Relaxed structures from a DFT study of F on O's site next to F on O's site in Sc2O3 (Ia-3)

They can include metastable forms, forms that only their symmetry keeps from distorting, and reference structures, such as a clean host or a free molecule. Many lattices were held, and may come from another functional. Learned potentials proposed many of the starting structures, and made any amorphous part.

A supercell with the defect (2 F, 94 O and 64 Sc atoms, charge -2), relaxed in r2SCAN:
160
Lattice="9.8337 0 -9.8337 -9.8337 -9.8337 0 -9.8337 0 -9.8337" pbc="T T T"
O -1.406 -1.286 -18.758
O -3.979 -3.509 -18.378
O -6.204 -5.832 -18.283
Sc -2.811 -4.912 -17.209
Sc -2.106 0 -17.227
Sc -4.91 -2.451 -16.853
Sc -9.844 -7.372 -16.849
O -8.54 -8.853 -16.17
O -6.196 -3.977 -16.151
O -0.935 -1.387 -16.1
O -3.627 -0.927 -16.147
O -5.862 -8.421 -16.006
O -3.978 -6.294 -16.023
O -11.234 -8.527 -15.724
O -8.441 -6.193 -15.679
O -3.52 -3.618 -15.69
Sc -9.816 -9.812 -14.811
Sc -2.446 -7.034 -14.758
Sc -7.379 -2.807 -14.751
Sc -2.452 -2.077 -14.766
Sc -14.732 -9.829 -14.725
Sc -4.938 -9.83 -14.716
Sc -7.372 -7.711 -14.747
Sc -4.909 -4.9 -14.746
Sc 0.009 -4.897 -14.738
O -13.358 -8.544 -13.822
O -3.527 -8.524 -13.781
O -6.299 -6.198 -13.821
O -1.407 -3.593 -13.771
O 1.388 -1.273 -13.83
O -1.277 -0.832 -13.553
O -8.892 -8.43 -13.477
O -10.769 -6.308 -13.471
O -0.943 -6.294 -13.453
O -5.873 -3.528 -13.481
O -8.552 -3.981 -13.357
O 1.304 -3.959 -13.382
O -3.963 -1.409 -13.445
O -6.215 -8.869 -13.322
O -3.626 -5.831 -13.332
Sc -0.038 -2.329 -12.685
Sc -4.92 -7.373 -12.638
Sc -7.722 -9.824 -12.293
Sc -2.816 -9.832 -12.287
Sc -11.94 -4.919 -12.296
Sc -7.03 -4.92 -12.297
Sc -2.139 -4.918 -12.291
Sc -2.766 -0.084 -12.232
Sc -9.837 -7.379 -11.949
Sc 0.008 -7.377 -11.947
Sc 4.915 -2.462 -11.931
Sc -4.952 -2.447 -11.938
F -1.72 -1.793 -11.394
F -0.501 -3.841 -11.308
O -11.094 -8.867 -11.225
O -1.29 -8.889 -11.236
O -8.549 -5.854 -11.229
O 1.312 -5.9 -11.208
O -3.565 -3.897 -11.187
O -6.212 -0.955 -11.213
O 3.633 -0.939 -11.224
O -13.777 -8.5 -11.108
O -3.988 -8.444 -11.115
O -5.869 -6.326 -11.134
O -10.769 -3.522 -11.124
O -8.912 -1.393 -11.128
O 0.979 -1.405 -11.139
O -8.42 -8.543 -10.788
O -11.23 -6.196 -10.779
O -1.407 -6.207 -10.762
O -6.321 -3.652 -10.787
O 3.52 -3.637 -10.773
O 6.308 -1.289 -10.757
Sc -4.902 -4.929 -9.851
Sc -12.296 -7.723 -9.83
Sc -2.466 -7.74 -9.837
Sc 2.503 -7.057 -9.839
Sc -7.38 -7.025 -9.831
Sc -14.745 -4.918 -9.835
Sc -9.835 -4.927 -9.832
Sc -12.293 -2.815 -9.839
Sc -7.384 -2.113 -9.834
Sc 2.461 -2.117 -9.837
Sc 0.001 -0.004 -9.846
Sc 4.912 -0.006 -9.831
Sc 0.016 -5.027 -9.734
Sc -2.683 -2.552 -9.657
Sc -4.842 -0.092 -9.723
O -6.313 -8.553 -8.893
O -13.35 -6.167 -8.899
O -3.525 -6.245 -8.908
O 1.392 -3.66 -8.893
O -8.447 -3.639 -8.903
O -1.255 -1.296 -8.896
O -16.164 -8.535 -8.84
O -10.774 -8.452 -8.553
O -0.939 -8.431 -8.556
O -8.906 -6.319 -8.546
O 0.969 -6.348 -8.523
O -1.322 -3.964 -8.516
O -4.094 -3.667 -8.503
O -5.98 -1.407 -8.521
O 3.993 -1.4 -8.544
O -3.634 -8.909 -8.442
O -13.472 -8.771 -8.396
O -6.214 -5.878 -8.449
O -11.129 -3.98 -8.449
O 1.332 -0.954 -8.444
O -8.586 -0.927 -8.44
Sc -14.763 -7.36 -7.705
Sc -4.922 -7.376 -7.728
Sc -9.837 -2.462 -7.748
Sc 0.001 -2.468 -7.744
Sc -2.209 -0.119 -7.479
Sc -16.875 -9.828 -7.373
Sc -7.718 -4.917 -7.367
Sc -2.828 -4.909 -7.397
Sc 2.126 -4.918 -7.36
Sc 2.818 -0.006 -7.37
Sc -4.788 -2.33 -7.104
Sc -9.861 -7.4 -7.024
O -8.54 -8.902 -6.315
O -11.126 -5.841 -6.307
O -1.285 -5.839 -6.322
O -6.224 -4.005 -6.293
O -5.85 -8.442 -6.199
O -3.978 -6.305 -6.213
O -8.91 -3.519 -6.217
O 0.949 -3.529 -6.206
O -0.942 -1.419 -6.205
O -3.613 -0.843 -6.158
O -3.506 -3.602 -5.861
O -11.215 -8.528 -5.823
O -8.453 -6.21 -5.845
O -6.305 -1.268 -5.842
O 3.531 -1.292 -5.849
Sc -9.857 -9.831 -4.945
Sc -7.373 -7.725 -4.911
Sc -2.472 -7.027 -4.914
Sc -4.923 -4.893 -4.939
Sc -0.011 -4.907 -4.922
Sc -7.349 -2.815 -4.942
Sc -2.462 -2.089 -4.904
O -6.302 -6.213 -3.969
O -1.392 -3.626 -3.97
O 1.393 -1.292 -3.98
O -8.893 -8.44 -3.629
O -5.843 -3.523 -3.622
O -3.987 -1.388 -3.581
O -6.203 -8.904 -3.516
O -3.622 -5.858 -3.523
O -1.289 -0.931 -3.514
Sc -4.884 -7.409 -2.79
Sc -0.002 -2.454 -2.815
Sc -7.035 -4.921 -2.467
Sc 2.117 -0.01 -2.45
O -3.625 -3.977 -1.396
O -5.828 -6.32 -1.284
O -8.438 -8.56 -0.939
Sc -0.001 -0.001 -0.008
